DFT results

amorphous InGaZnO4 cooled from the melt at 3 K/ps, Ga atom (bonded to 5 O; 3.91 Å from the defect) at an O vacancy holding one H (charge +1; as H on metal; the missing O was bonded to 1 In, 1 Ga and 2 Zn; nearest metals Ga at 1.9 Å, Zn at 2.1 Å, Zn at 2.5 Å, In at 2.6 Å and Ga at 3.5 Å) by DFT (r2SCAN) (remark: such values missed their lab check; a learned potential made the glass) => nuclear quadrupole coupling constant C_Q of ⁷¹Ga 18.6 MHz, asymmetry parameter of the nuclear quadrupole interaction 0.33